[GGA-PBEsol] InCuMg2S4 (space group I-42m, No. 121), (100) surface, 5.6 Å film: surface energy = 1.04 J/m2
[DFT-LDA] AuAgCa2As2 (space group P-6m2, No. 187), (11-20) surface, 8.8 Å film (remark: doubtful: it includes the strain energy of another functional's geometry): surface energy = 1.08 J/m2
[r2SCAN+SOC] Sc4SiSe3 (space group I4/mmm, No. 139), (100) surface, 13.5 Å film (remark: doubtful: it includes the strain energy of another functional's geometry): surface energy = 0.64 J/m2
[DFT-LDA] AuLiC2 (space group P-6m2, No. 187), (11-20) surface, 5.6 Å film (remark: doubtful: it includes the strain energy of another functional's geometry): surface energy = 0.43 J/m2
[r²SCAN] Pt4V (space group I4/m, No. 87), (101) surface, 9.8 Å film: surface energy = 2.39 J/m2
[HSE] RhMoZr6 (space group I4/mmm, No. 139), (100) surface, 11.6 Å film (remark: doubtful: it includes the strain energy of another functional's geometry): surface energy = 1.66 J/m2
[HSE] VLuO3 (space group Pnma, No. 62), (100) surface, 8.3 Å film: surface energy = 1.46 J/m2
[PET-OMAD-S (machine-learned potential)] RhIr2 (space group P-3m1, No. 164), (10-10) surface, 9.3 Å film: surface energy = 2.95 J/m2
[SevenNet-0 (machine-learned potential)] Ni2Nb (space group P6_3/mmc, No. 194), (10-10) surface, 4.1 Å film: surface energy = 1.85 J/m2
[r²SCAN] CrCoAs2 (space group Pmn2_1, No. 31), (100) surface, 3.5 Å film: surface energy = 0.89 J/m2
[r²SCAN] Rh4Cr3 (space group I4/mmm, No. 139), (100) surface, 3.9 Å film: surface energy = 2.64 J/m2
[DFT-LDA] Ti3C2N (space group Immm), (010) surface, 8.5 Å film (remark: doubtful: it includes the strain energy of another functional's geometry): surface energy = 1.91 J/m2
[GGA-PBEsol] Zn3SSe2 (space group I-4m2, No. 119), (100) surface, 5.9 Å film: surface energy = 0.47 J/m2
[GGA-PBEsol] ilmenite-type zinc metagermanate, (10-11) surface, 16.5 Å film: surface energy = 1.44 J/m2
[r2SCAN+SOC] Y2ScAu2 (space group P4/mbm), (101) surface, 11.8 Å film (remark: doubtful: it includes the strain energy of another functional's geometry): surface energy = 1.28 J/m2
[PET-OMat-S (machine-learned potential)] Ca2CdSbBi (space group Cmc21), (100) surface, 7.0 Å film: surface energy = 0.65 J/m2
[MACE-MPA-0 (machine-learned potential)] AlAu3Mn2 (space group P4mm, No. 99), (110) surface, 7.1 Å film: surface energy = 0.76 J/m2
[DFT-LDA] VMgO3 (space group Cmcm, No. 63), (110) surface, 9.3 Å film (remark: doubtful: it includes the strain energy of another functional's geometry): surface energy = 1.47 J/m2
[AM05] RuKO3 (space group R-3m, No. 166), (10-11) surface, 4.5 Å film (remark: doubtful: it includes the strain energy of another functional's geometry): surface energy = 0.47 J/m2
[r2SCAN+SOC] SnIrCa (space group P-62m, No. 189), (10-10) surface, 12.4 Å film: surface energy = 1.16 J/m2
[HSE] NiAs-type titanium monosulphide, (11-20) surface, 8.0 Å film (remark: doubtful: it includes the strain energy of another functional's geometry): surface energy = 1.25 J/m2
[r²SCAN] Al2Mo3Ti3 (space group R32, No. 155), (10-10) surface, 10.2 Å film: surface energy = 2.32 J/m2
[MACE-MPA-0 (machine-learned potential)] Sc5SiS5 (space group C2/m), (100) surface, 11.0 Å film: surface energy = 1.31 J/m2
[AM05] TaCaGe (space group P4/nmm, No. 129), (101) surface, 10.8 Å film (remark: doubtful: it includes the strain energy of another functional's geometry): surface energy = 1.85 J/m2